Computed values

The initial uptake of bis(acetylacetonato)dicarbonylruthenium after the inhibitor aniline (100 Pa; a full layer wherever it stays) on bare Ru(0001) versus amorphous SiO2 with 4.1 OH per nm² (precursor at 10 Pa) was studied in transition-state theory on optB88-vdW//r2SCAN+rVV10 (no better than guessing on published processes) (remark: r2SCAN+rVV10 missed its lab check on sticking probabilities; first steps on ideal surfaces, not a film's selectivity; one patch of a glass that a learned potential made; the slab has a lower form; this approach missed its lab check on selectivity; uptake on Ru(0001) may be too high; uptake on SiO2 is rough), where its log10 of the uptake rate on Ru(0001) over that on SiO2 (250 °C) equals 9.8.